Simulation summary

scalar-relativistic MP2 predicts that an isolated neutral V–Ni atom pair (lowest-lying state found, measured from the free-atom dissociation limit) (remark: not checked against measurements) has an interatomic potential at 0.25 Å of 7118.6 eV, an interatomic potential at 0.3 Å of 4569.0 eV, an interatomic potential at 0.35 Å of 3097.1 eV, an interatomic potential at 0.4 Å of 2197.4 eV, an interatomic potential at 0.45 Å of 1576.5 eV and an interatomic potential at 0.5 Å of 1100.1 eV.

scalar-relativistic MP2 gives an isolated pair of neutral I and Tl atoms (lowest electronic state found, relative to the separate atoms) (remark: not checked against measurements; lacks spin-orbit coupling, which matters here) an interatomic potential at 2 Å of 3.545 eV, an interatomic potential at 2.2 Å of -0.573 eV and an interatomic potential at 2.4 Å of -2.519 eV.

scalar-relativistic PBE0 gives an isolated neutral La–Lu atom pair (lowest-lying state found, measured from the free-atom dissociation limit) (remark: not checked against measurements) an interatomic potential at 1.5 Å of 35.40 eV, an interatomic potential at 1.6 Å of 23.36 eV, an interatomic potential at 1.8 Å of 9.858 eV, an interatomic potential at 2 Å of 3.260 eV, an interatomic potential at 2.2 Å of 0.266 eV and an interatomic potential at 2.4 Å of -0.953 eV.

scalar-relativistic ωB97M-V gives an isolated pair of neutral K and Ta atoms (lowest electronic state found, relative to the separate atoms) (remark: not checked against measurements; lacks spin-orbit coupling, which matters here) an interatomic potential at 1.6 Å of 13.44 eV, an interatomic potential at 1.8 Å of 6.275 eV, an interatomic potential at 2 Å of 3.062 eV, an interatomic potential at 2.2 Å of 1.557 eV, an interatomic potential at 2.4 Å of 0.596 eV and an interatomic potential at 2.6 Å of 0.007 eV.

scalar-relativistic ωB97M-V predicts that an isolated neutral H–Al atom pair (lowest-lying state found, measured from the free-atom dissociation limit) (remark: not checked against measurements) has an interatomic potential at 0.25 Å of 216.5 eV, an interatomic potential at 0.3 Å of 149.2 eV, an interatomic potential at 0.35 Å of 108.5 eV, an interatomic potential at 0.4 Å of 82.37 eV, an interatomic potential at 0.45 Å of 64.52 eV and an interatomic potential at 0.5 Å of 51.36 eV.

scalar-relativistic r2SCAN gives an isolated neutral Sr–Sn atom pair (lowest-lying state found, measured from the free-atom dissociation limit) (remark: not checked against measurements) an interatomic potential at 0.7 Å of 961.6 eV, an interatomic potential at 0.8 Å of 580.6 eV, an interatomic potential at 0.9 Å of 359.2 eV, an interatomic potential at 1 Å of 231.4 eV, an interatomic potential at 1.1 Å of 154.3 eV and an interatomic potential at 1.2 Å of 105.3 eV.

scalar-relativistic MP2 gives an isolated neutral N–Pt atom pair (lowest-lying state found, measured from the free-atom dissociation limit) (remark: not checked against measurements) an interatomic potential at 0.5 Å of 832.9 eV, an interatomic potential at 0.6 Å of 457.9 eV and an interatomic potential at 0.7 Å of 253.0 eV.

scalar-relativistic MP2 gives an isolated neutral B–Bi atom pair (lowest-lying state found, measured from the free-atom dissociation limit) (remark: not checked against measurements; lacks spin-orbit coupling, which matters here) an interatomic potential at 1.4 Å of 8.176 eV, an interatomic potential at 1.5 Å of 4.084 eV, an interatomic potential at 1.6 Å of 1.412 eV, an interatomic potential at 1.8 Å of -1.248 eV and an interatomic potential at 2 Å of -1.893 eV.

scalar-relativistic Hartree-Fock predicts that an isolated neutral As–Ta atom pair (lowest-lying state found, measured from the free-atom dissociation limit) (remark: not checked against measurements) has an interatomic potential at 0.8 Å of 485.5 eV and an interatomic potential at 0.9 Å of 299.4 eV.

scalar-relativistic LDA gives an isolated neutral K–Pt atom pair (lowest-lying state found, measured from the free-atom dissociation limit) (remark: not checked against measurements) an interatomic potential at 0.3 Å of 8487.9 eV, an interatomic potential at 0.35 Å of 5695.9 eV, an interatomic potential at 0.4 Å of 3930.5 eV, an interatomic potential at 0.45 Å of 2771.6 eV, an interatomic potential at 0.5 Å of 2002.7 eV and an interatomic potential at 0.6 Å of 1116.5 eV.

scalar-relativistic MP2 gives an isolated neutral H–Pt atom pair (lowest-lying state found, measured from the free-atom dissociation limit) (remark: not checked against measurements; lacks spin-orbit coupling, which matters here) an interatomic potential at 0.45 Å of 179.9 eV, an interatomic potential at 0.5 Å of 130.4 eV, an interatomic potential at 0.6 Å of 70.15 eV, an interatomic potential at 0.7 Å of 38.18 eV, an interatomic potential at 0.8 Å of 20.29 eV and an interatomic potential at 0.9 Å of 9.890 eV.

scalar-relativistic LDA gives an isolated neutral He–Hg atom pair (lowest-lying state found, measured from the free-atom dissociation limit) (remark: not checked against measurements) an interatomic potential at 1.4 Å of 5.270 eV, an interatomic potential at 1.5 Å of 3.715 eV, an interatomic potential at 1.6 Å of 2.640 eV, an interatomic potential at 1.8 Å of 1.345 eV, an interatomic potential at 2 Å of 0.677 eV and an interatomic potential at 2.2 Å of 0.327 eV.

scalar-relativistic LDA predicts that an isolated pair of neutral K and Cd atoms (lowest electronic state found, relative to the separate atoms) (remark: not checked against measurements) has an interatomic potential at 0.25 Å of 9489.6 eV, an interatomic potential at 0.3 Å of 6331.6 eV, an interatomic potential at 0.35 Å of 4281.7 eV, an interatomic potential at 0.4 Å of 2997.8 eV, an interatomic potential at 0.45 Å of 2169.7 eV and an interatomic potential at 0.5 Å of 1612.4 eV.

scalar-relativistic Hartree-Fock predicts that an isolated neutral Ge–Rb atom pair (lowest-lying state found, measured from the free-atom dissociation limit) (remark: not checked against measurements) has an interatomic potential at 0.3 Å of 7685.8 eV, an interatomic potential at 0.35 Å of 5158.3 eV, an interatomic potential at 0.4 Å of 3614.9 eV, an interatomic potential at 0.45 Å of 2575.5 eV, an interatomic potential at 0.5 Å of 1888.4 eV and an interatomic potential at 0.6 Å of 1077.2 eV.

scalar-relativistic ωB97M-V predicts that an isolated neutral B–Sc atom pair (lowest-lying state found, measured from the free-atom dissociation limit) (remark: not checked against measurements) has an interatomic potential at 0.35 Å of 714.8 eV, an interatomic potential at 0.4 Å of 513.1 eV, an interatomic potential at 0.45 Å of 381.3 eV, an interatomic potential at 0.5 Å of 291.1 eV, an interatomic potential at 0.6 Å of 175.4 eV and an interatomic potential at 0.7 Å of 104.0 eV.

scalar-relativistic CCSD(T) predicts that an isolated neutral He–Kr atom pair (lowest-lying state found, measured from the free-atom dissociation limit) (remark: the same calculation in r2SCAN missed its lab check on noble gases' repulsion below 80 eV) has an interatomic potential at 0.3 Å of 628.2 eV, an interatomic potential at 0.35 Å of 450.8 eV, an interatomic potential at 0.4 Å of 335.7 eV, an interatomic potential at 0.45 Å of 254.6 eV, an interatomic potential at 0.5 Å of 194.7 eV and an interatomic potential at 0.6 Å of 116.4 eV.

scalar-relativistic CCSD(T) predicts that an isolated pair of neutral C and Zr atoms (lowest electronic state found, relative to the separate atoms) (remark: not checked against measurements) has an interatomic potential at 1 Å of 35.73 eV, an interatomic potential at 1.1 Å of 18.63 eV, an interatomic potential at 1.2 Å of 8.545 eV, an interatomic potential at 1.3 Å of 2.518 eV, an interatomic potential at 1.4 Å of -1.067 eV and an interatomic potential at 1.5 Å of -3.066 eV.

scalar-relativistic ωB97M-V gives an isolated neutral Mg–Ga atom pair (lowest-lying state found, measured from the free-atom dissociation limit) (remark: not checked against measurements) an interatomic potential at 1.8 Å of 4.121 eV, an interatomic potential at 2 Å of 1.934 eV, an interatomic potential at 2.2 Å of 0.753 eV, an interatomic potential at 2.4 Å of 0.150 eV and an interatomic potential at 2.6 Å of -0.130 eV.

scalar-relativistic r2SCAN predicts that an isolated neutral O–Zr atom pair (lowest-lying state found, measured from the free-atom dissociation limit) (remark: not checked against measurements; r2SCAN's free Zr atom has a configuration that isn't the lowest in CCSD(T)) has an interatomic potential at 0.8 Å of 122.0 eV, an interatomic potential at 0.9 Å of 67.40 eV, an interatomic potential at 1 Å of 36.09 eV, an interatomic potential at 1.1 Å of 17.87 eV, an interatomic potential at 1.2 Å of 6.920 eV and an interatomic potential at 1.3 Å of 0.171 eV.

scalar-relativistic ωB97M-V predicts that an isolated pair of neutral Pt and Pb atoms (lowest electronic state found, relative to the separate atoms) (remark: not checked against measurements) has an interatomic potential at 0.45 Å of 8292.0 eV, an interatomic potential at 0.5 Å of 5769.3 eV, an interatomic potential at 0.6 Å of 3034.1 eV, an interatomic potential at 0.7 Å of 1714.8 eV, an interatomic potential at 0.8 Å of 1010.6 eV and an interatomic potential at 0.9 Å of 616.5 eV.

scalar-relativistic ωB97M-V predicts that an isolated neutral Si–Re atom pair (lowest-lying state found, measured from the free-atom dissociation limit) (remark: not checked against measurements; lacks spin-orbit coupling, which matters here) has an interatomic potential at 0.9 Å of 186.8 eV, an interatomic potential at 1 Å of 117.2 eV, an interatomic potential at 1.1 Å of 74.16 eV, an interatomic potential at 1.2 Å of 47.45 eV, an interatomic potential at 1.3 Å of 30.20 eV and an interatomic potential at 1.4 Å of 18.39 eV.

scalar-relativistic Hartree-Fock gives an isolated neutral Tc–Pb atom pair (lowest-lying state found, measured from the free-atom dissociation limit) (remark: not checked against measurements; lacks spin-orbit coupling, which matters here) an interatomic potential at 1.1 Å of 197.7 eV, an interatomic potential at 1.2 Å of 133.1 eV, an interatomic potential at 1.3 Å of 90.89 eV, an interatomic potential at 1.4 Å of 62.84 eV, an interatomic potential at 1.5 Å of 43.25 eV and an interatomic potential at 1.6 Å of 29.48 eV.

scalar-relativistic r2SCAN gives an isolated neutral Cl–Sb atom pair (lowest-lying state found, measured from the free-atom dissociation limit) (remark: not checked against measurements) an interatomic potential at 2 Å of -1.893 eV and an interatomic potential at 2.2 Å of -3.094 eV.

scalar-relativistic ωB97M-V predicts that an isolated neutral F–Xe atom pair (lowest-lying state found, measured from the free-atom dissociation limit) (remark: not checked against measurements) has an interatomic potential at 0.2 Å of 8770.5 eV, an interatomic potential at 0.25 Å of 5403.4 eV, an interatomic potential at 0.3 Å of 3577.1 eV, an interatomic potential at 0.35 Å of 2497.0 eV, an interatomic potential at 0.4 Å of 1787.1 eV and an interatomic potential at 0.45 Å of 1293.4 eV.